Calculated properties

Crystal & Symmetry & System & Theory & Remark & Result \\
\hline
clean Rh(111) surface after uptake of 1.3 S atoms/nm² & - & removal of one surface atom as Rh(g), 0.75 nm² surface cell & r²SCAN+rVV10 & not checked against measurements; an upper bound; its electronic state is in doubt; r2SCAN+rVV10's magnetism here may be an artefact & E$_{rem}$, lowest value among the sites found, any ligands sourced from the surface 7.57 eV \\
HfZrO4 & Pc & Ga on Hf's site next to Ta on Hf's site, polar orthorhombic phase, Hf and Zr in alternate (001) planes, charge -1, spin 1/2, about C1 symmetry, nucleus: Zr with 7 O at 2.03 to 2.29 Å, 3.44 Å from the atom with the most spin & HSE06 hybrid DFT & hardly checked against measurements for such a metal; the isotropic part is numerically unsure by about 3 MHz; the isotropic part lacks core polarization & A(⁹¹Zr) principal value (smallest in magnitude) -7.42 MHz; intermediate-magnitude principal value of the ⁹¹Zr hyperfine tensor -7.68 MHz; ⁹¹Zr principal hyperfine coupling constant of largest magnitude -8.98 MHz \\
Si2N2O & Cmc21 & F on O's site next to F on O's site, charge -1, spin 1/2, about Cs symmetry, nucleus: Si with 3 N at 1.77 to 1.80 Å and 2 F at 1.89 to 1.91 Å, with the most spin, mean of 2 alike & PBEsol on HSE06 geometries & this charge is never the stable one & ∫(ρ↑ − ρ↓) dV over the atom's Voronoi cell 0.242 electrons \\
bulk AlF3 & R-3c & etch reaction AlF3(s) + Hdmae(g) → AlF2(dmae)(g) + HF(g) (dmae = 2-dimethylaminoethoxide) & rev-vdW-DF2//r²SCAN+rVV10 & only r2SCAN+rVV10 has a lab check's verdict & ΔE$_{overall}$ per atom removed 2.05 eV \\
amorphous In-Zn-O with In:Zn = 2:1 & - & Zn atom (bonded to 4 O at 1.91 to 2.07 Å), melt-quench model no. 3, without defects & HSE06 on r²SCAN geometries & such values missed their lab check; a learned potential made the glass & nuclear quadrupole coupling constant C_Q of ⁶⁷Zn -14.9 MHz \\
hydroxylated monoclinic HfO2(-111), with 2.3 terminal OH, 2.3 bridging OH and 2.3 H2O per nm² & - & reaction O-H* + Si2Cl6 → O-Si(SiCl3)Cl2* + HCl (first ligand exchange; SiCl3 = trichlorosilyl), 1.31 nm² cell & r²SCAN+rVV10 & - & calculated thin-slab band gap with surface states for the starting surface 4.82 eV \\
tetragonal germania & - & iridium at the germanium position, charge 0, spin 1/2, about D2h symmetry, nucleus: Ge with 6 O at 1.86 to 1.92 Å, 2.92 Å from the atom with the most spin, mean of 2 alike & HSE06 hybrid DFT & the isotropic part lacks core polarization & ⁷³Ge Fermi contact hyperfine interaction 2.34 MHz; b(⁷³Ge) (hyperfine tensor with A∥ = a + 2b) -0.07 MHz \\
amorphous multicomponent oxide with In, Ga and Zn cations in a mole ratio of 1:3:6 & - & In atom (neighbours O at 2.02, 2.11, 2.19 and 2.22 Å; H at 1.86 Å; nearest metal Zn at 2.85 Å; 1.86 Å from the defect) at an O vacancy holding one H (charge 0; as H on metal; the missing O was bonded to 1 In, 1 Ga and 1 Zn; nearest metals Ga at 2.1 Å, Zn at 2.2 Å, In at 2.2 Å, Zn at 3.3 Å and Zn at 3.5 Å) & r2SCAN meta-GGA & a learned potential made the glass; it may ionize in a larger cell; this form is never the stable one in HSE06 & site-projected s spin magnetisation (PAW sphere) 0.006 electrons; p spin population ρ$_p$ inside the atom's PAW sphere 0.006 electrons; l = 2 spin population in the atom's PAW augmentation sphere 0.002 electrons \\
amorphous Ga-Zn-O with Ga:Zn = 1:1 & - & Zn atom (bonded to 3 O and 1 H; to 3 O without the defect; 1.69 Å from the defect) at an O vacancy holding two H (charge +2; as one H on metal and a hydroxyl; the missing O was bonded to 2 Ga and 1 Zn; nearest metals Zn at 1.7 Å, Ga at 1.8 Å, Ga at 3.0 Å, Ga at 3.1 Å and Ga at 3.6 Å) & r2SCAN meta-GGA & such values missed their lab check; a learned potential made the glass; includes a lasting rearrangement of the glass & nuclear quadrupole coupling constant C_Q of ⁶⁷Zn -30.8 MHz; asymmetry parameter η of the electric field gradient tensor 0.54 \\
clean C54-TiSi$_2$(001) slab & - & surface Si atom (bonded to Si and 4 Ti, and to Hf of the adsorbate; 0.2 Å below the adsorbate-free surface's top heavy atom) beside intact adsorbed HfCp(NMe2)3, 0.64 nm⁻² coverage & PBEsol ΔSCF on r²SCAN+rVV10 geometries & its lab check passed, but had no case like this; the thin slab distorts; the surface is metastable, as it has a lower form; partly dissociated, with a bond stretched by over 18%; at best metastable, as a reacted form is lower & Si 2p3/2 core-level binding energy (CLBE, Fermi-level reference, aligned to one measured peak) 99.28 eV; ΔBE(Si 2p3/2) vs. the substrate peak 0.12 eV \\
titanium trialuminide (TiAl$_3$) & I4/mmm & interstitial argon atom, minimum-energy configuration, Ar_Al plus kicked-out Al, Ar coordination 4 Ti + 8 Al, off-lattice host Al & r2SCAN meta-GGA & - & nearest Ar–Ti separation 2.73 Å; nearest Ar–Al separation 2.96 Å; Ar–vacancy distance (vacancy on the nearest ideal Al site) 0.02 Å \\
In-As bond oxidation in an aqueous medium with H$_2$O$_2$ as the oxidizing agent (InAs represented by an In(OH)$_2$(H$_2$O)-AsH$_2$ cluster) & - & stepwise oxidation mechanism, +1 explicit H2O, 1 M etchant & PBE0-D3(BJ)/SMD//B3LYP-D4 & this method missed its lab check; the metal has fewer neighbors than in many solids, so may react far more easily than its film; the metal may hold too few waters; ωB97M-V's barriers on metals are below measured ones & overall free-energy barrier ΔG‡ (25 °C, largest climb from the reactants or any earlier minimum) 108.2 kJ/mol; log10 of the Eyring rate constant per bond (s⁻¹) at 25 °C and 1 M etchant -6.2 \\
platinum dialuminide (PtAl$_2$) & Fm-3m & V_Pt–S complex, S adjacent to 8 Al & r²SCAN+rVV10 on rescaled r²SCAN geometries & not checked against measurements; the lowest interstitial has a host atom off its site, which may take a high barrier to reach; in the undisturbed crystal it would dissolve less, bind to vacancies much more strongly and perhaps move faster & binding energy E$_b$ between the vacancy and the S interstitial (zero-point vibrations omitted, positive if binding is favourable) 2.41 eV; trapping energy of interstitial sulfur at the vacancy (positive if trapping is favourable, including r2SCAN zero-point energy) 2.42 eV \\
H_O in a-InWO (In:W = 14:1) & - & q = +1, H bound to 3 In at 1.92/2.01/2.27 Å, closest H···O contact 2.60 Å & r2SCAN meta-GGA & a learned potential made the glass; this method's wavenumbers just missed their lab check & frequency of the highest harmonic H mode 1166 1/cm; net Bader charge of H -0.47 e \\
substitutional Os on the Pt site in freestanding 1T-PtS$_2$ monolayer & - & - & dielectric-dependent range-separated hybrid r²SCAN & the defect holds the carrier little better than the perfect sheet does; such values missed their lab check & transition level ε(-/2-) measured from the VBM 3.35 eV; transition level ε(-/2-) measured down from the CBM -0.19 eV; ε(-1/-2) − E$_{vac}$ -3.91 eV \\
O-site C with added H close to the a-HfO$_2$/a-InGaZn$_4$O$_7$ interface & - & 3.7 Å into the a-InGaZn$_4$O$_7$ from interface 1 & HSE06 hybrid DFT & one site in one model; the passivant doesn't stay bonded at the defect & total spin magnetisation in charge state +5 0.00 μB \\
cadmium telluride (CdTe) & - & rhenium at the cadmium position & r²SCAN+rVV10 with HSE06 band edges + a polaron self-interaction correction & - & zero-phonon line for hole capture in charge state 0 1.25 eV; relaxation energy E$_{rel}$ (hole capture, initial charge 0) 0.23 eV; mean energy of the phonons coupled to hole capture by a centre of charge 0 13 meV; lower bound to the Huang-Rhys S factor for hole capture at a centre in charge state 0 17.0; classical barrier ΔE$_b$ for non-radiative hole capture in the 0 charge state 1.17 eV; emission bandwidth at 300 K for hole capture by a center of charge 0 0.26 eV \\
β-Si$_3$N$_4$(0001) with surface densities of 6.0 nm⁻² for NH$_2$ and 6.0 nm⁻² for NH & - & loss peak (mostly the N-H stretch of hydrogen-bonded NH bonded to two Si; the higher in wavenumber of 2 such) in the infrared difference spectrum (after less before, reacting groups only, field normal to the surface, 20 cm-1 line width) of the step N-H* + N-Hf(NH2)3* → (N)2Hf(NH2)2* + NH3 (earlier: HfCl4 binds at N-H and loses Cl as HCl, then NH3 replaces the grafted group's Cl with NH2, releasing HCl (three times)), cell area 1.5 nm² & r²SCAN+rVV10 & such values missed their lab check in r2SCAN+rVV10; the product may have lower forms & vibrational frequency in the harmonic approximation 3401 1/cm \\
gas-phase abstraction Ti(N(CH3)2)2Cl2 + H → Ti(CH3NCH2)(N(CH3)2)Cl2 + H2 & - & - & PBE0-D3(BJ)//ωB97X-D3(BJ) & the same calculation in ωB97M-V missed its lab check on activation energies & enthalpy barrier at 298 K with respect to the free reactants on the doublet potential energy surface 1.6 kJ/mol \\
OH-terminated α-Al$_2$O$_3$(0001) with 15.3 bridging OH nm⁻² & - & band of the symmetric Si-C stretch of CH3 bonded to Si (one mode per cell) at the reacting site before the step O-SiMe3* + AlMe3 → O-AlMe2* + SiMe4 (earlier: SiMe3(NMe2) binds at O-H and loses NMe2 as HNMe2), cell area 1.4 nm² & r²SCAN+rVV10 & such values missed their lab check in r2SCAN+rVV10 & vibrational frequency in the harmonic approximation 639 1/cm \\
4H-SiC & P63mc & S on C's site next to vanadium (V, which isn't a vacancy) on Si's site, in its lowest form at each charge & HSE06 hybrid DFT & not checked against measurements & defect relaxation volume for q = 0 14.3 Å3; slope of the defect formation energy versus biaxial strain in the (001) plane (tensile positive) for charge state 0 -510 meV/%; dE_f/dε for uniaxial stress ∥ [100] (ε > 0 in tension, q = 0, min. over orientations) -203 meV/%; rate of change of the formation energy with uniaxial-stress tensile strain along [100], q = 0, highest value over orientations -198 meV/% \\
H_i below the Mo/Si-terminated tetragonal MoSi$_2$(110) surface (subsurface interstitial) & - & 1.9 H atoms/nm², lowest-energy site within 2.15 Å below the surface & rev-vdW-DF2 & - & lowest of the three vibrational frequencies of H (host atoms fixed) 558 1/cm; middle of three vibrational eigenfrequencies with only the H atom free to move 1271 1/cm; ν$_{max}$(H) (highest of 3 modes, fixed host) 1588 1/cm \\
Al(CH3)3 adsorbed on Al-terminated γ-TiAl(110) precovered with 4.4 N(CH3)2 per nm² & - & surface cell area 1.37 nm² & RPBE//rev-vdW-DF2 & the same calculation in rev-vdW-DF2 missed its lab check on clean surfaces; an adsorbed state may be short-lived; it may split as it lands & energy of adsorption (negative = exothermic) 0.18 eV \\
copper dialuminide (CuAl$_2$) & I4/mcm & random substitution of copper by palladium, 9% of Cu sites, equivalent to 2.9 per 100 total lattice sites & GGA-PBEsol & - & minimum interatomic distance r$_{min}$ for Pd-Pd pairs 2.62 Å; closest Pd···Cu contact 2.45 Å; closest Pd···Al contact 2.56 Å; minimum interatomic distance r$_{min}$ for Cu-Cu pairs 2.34 Å; closest Cu···Al contact 2.52 Å; minimum interatomic distance r$_{min}$ for Al-Al pairs 2.69 Å \\